Calculated properties

| crystal | symmetry | method | result |
|---|---|---|---|
| CuLuTe2 | P2/m, #10 | r2SCAN+rVV10 | mass per unit volume 7.71 g/cm³; E_coh 4.39 eV per atom |
| indium oxide iodide | Cmcm, #63 | vdW-DF3-opt2 | formation energy from the elements -1.1 eV per atom |